At the GFN1-xTB (tight binding) level, SSe7W4 (P3m1, trigonal) shows an atomic volume of 19 A^3/atom. At the PBE level, Al5As2P3 (R3m, rhombohedral) (-1% uniaxial strain along [0001]) shows an atomic volume of 22 A^3/atom.